First-principles data

Within r²SCAN, KScS2 (R-3m) is found to have a frequency of the lowest Γ-point optical mode (negative values denote imaginary frequencies) of 119.5 cm^-1, a directionally averaged lattice thermal conductivity κL at 300 K of 6.308 W/(m K), a κ_lat ⊥ c at 300 K of 7.312 W/(m K), a c-axis κ_lat at 300 K of 4.299 W/(m K) and an isotropic average of the lattice thermal conductivity tensor at 300 K in the absence of isotopic disorder of 6.376 W/(m K). tetragonal NiAu4Ag (P4/mmm) was studied in r²SCAN, where its frequency of the lowest Γ-point optical mode (negative values denote imaginary frequencies) equals 45.93 cm^-1.